r2SCAN+rVV10 gives a C atom (in C6H15HfN2; bonded to 2 H, N and C) of the adsorbed product of the step O-Hf(NEtMe)3* → O-Hf(NEtMe)(NMeCHMe)* + HNEtMe (earlier: Hf(NEtMe)4 binds at O-H and loses NEtMe as HNEtMe) on α-cristobalite SiO2(101) with 4.9 Q³ silanols/nm² (0.61 nm⁻² coverage) (remark: the product may have lower forms) a smallest bonded C–H distance of 1.09 angstrom, a length of the longest carbon–hydrogen bond of 1.10 angstrom, a C–N bond length of 1.47 angstrom, a carbon–carbon bond length of 1.52 angstrom and a vertical offset Δz from the highest non-H atom of the pre-adsorption surface of 2.9 angstrom.